{"formula": "tetragonal NaTe2", "sg": "No. 140", "xc": "DFT (r2SCAN)", "magnetic moment per atom [μB per atom]": 0.00}
{"formula": "tetragonal Mo2SnTi", "sg": "No. 129", "xc": "DFT (r2SCAN)", "cell volume per atom [A^3/atom]": 18.6}
{"formula": "tetragonal MgNOTi", "sg": "No. 129", "xc": "DFT (r2SCAN)", "shear modulus of elasticity [GPa]": 169, "Young modulus [GPa]": 402}
{"formula": "rhombohedral ordered Sn0.75Ge1.25O3", "sg": "No. 148", "xc": "DFT (r2SCAN)", "cell volume per atom [A^3/atom]": 15.1}
{"formula": "full-Heusler HfNi2Sn", "sg": "No. 225", "xc": "DFT (r2SCAN)", "shear modulus of elasticity [GPa]": 57, "Young modulus [GPa]": 153}
{"formula": "tetragonal CoFe3", "sg": "No. 123", "xc": "DFT (r2SCAN)", "ΔHf [eV per atom]": -0.12}
{"formula": "Th3ZrNi4", "sg": "Pmm2", "xc": "DFT (r2SCAN)", "ΔHf [eV per atom]": -0.38}
{"formula": "trigonal As4Hf5", "sg": "No. 164", "xc": "DFT (r2SCAN)", "magnetic moment per atom [μB per atom]": 0.00}
{"formula": "rhombohedral Al13As14Sc", "sg": "No. 146", "xc": "r2SCAN+rVV10", "ΔHf [eV per atom]": -0.62}
{"formula": "monoclinic MnO3Si", "sg": "No. 14", "xc": "r2SCAN+U", "volumetric mass density [g/cc]": 3.78, "measured": "density 3.819 g/cm³ (primitive clinopyroxene)"}
{"formula": "rhombohedral RuZn", "sg": "No. 166", "xc": "DFT (r2SCAN)", "cell volume per atom [A^3/atom]": 13.9}
{"formula": "monoclinic Ge3Li4Pd4Pt4Rh4Si3", "sg": "No. 12", "case": "(100) face", "xc": "RPBE", "RPBE-calculated oxygen adsorption energy ΔE_O* [eV]": 0.47, "RPBE Ead(CO) [eV]": -1.06, "O adsorption energy minus CO adsorption energy (RPBE) [eV]": 1.53}
{"formula": "cubic O2Sn", "sg": "No. 205", "xc": "DFT (r2SCAN)", "shear modulus of elasticity [GPa]": 117, "Young modulus [GPa]": 301, "measured": "O2Sn (P42/mnm): Young's modulus 233 GPa; O2Sn (cassiterite (rutile structure), P42/mnm): shear modulus 101.8 GPa (298 K, isotropic average)"}
{"formula": "SrPtO3", "sg": "Pbca", "xc": "DFT (r2SCAN)", "ΔHf [eV per atom]": -1.71}
{"formula": "orthorhombic AlBeGaO4", "sg": "No. 74", "case": "(110) face", "xc": "DFT (r2SCAN)", "remark": "may be polar", "surface energy per unit area [J m-2]": 2.21}
{"formula": "triclinic Na4O5Te", "sg": "No. 2", "case": "(11-1) face", "xc": "r2SCAN+rVV10", "ionization potential (IP) [eV]": 4.95}
{"formula": "rhombohedral CsHfTe2", "sg": "No. 166", "xc": "r2SCAN+rVV10", "volumetric mass density [g/cc]": 7.02, "energy above the convex hull of competing phases [meV per atom]": 71, "crystal binding energy relative to isolated atoms [eV per atom]": 4.17, "N(EF) [per eV per atom]": 0.50}
{"formula": "Y2BiInS6", "sg": "Ibca", "xc": "DFT (r2SCAN)", "cell volume per atom [A^3/atom]": 25.6}
{"formula": "rhombohedral AuC2Nb2STa", "sg": "No. 160", "xc": "DFT (r2SCAN)", "energy above the convex hull of competing phases [meV per atom]": 43, "N(EF) [per eV per atom]": 0.48}
{"formula": "trigonal Bi2NTi2", "sg": "No. 164", "xc": "DFT (r2SCAN)", "shear modulus of elasticity [GPa]": 25, "Young modulus [GPa]": 64}
{"formula": "monoclinic Ce2GdRb5S8", "sg": "No. 12", "xc": "r2SCAN+rVV10", "shear modulus of elasticity [GPa]": 20, "Young modulus [GPa]": 52}
{"formula": "low-temperature Ir2LaSi2", "case": "(001) face, different surface termination", "xc": "r2SCAN+rVV10", "surface energy per unit area [J m-2]": 1.72}
{"formula": "Ba2ZnO2Te", "sg": "P4/mbm", "xc": "DFT (r2SCAN)", "cell volume per atom [A^3/atom]": 23.1}
{"formula": "monoclinic Ca8Ni15O40Si", "sg": "No. 6", "xc": "r2SCANh", "volumetric mass density [g/cc]": 3.83, "energy above the convex hull of competing phases [meV per atom]": 156}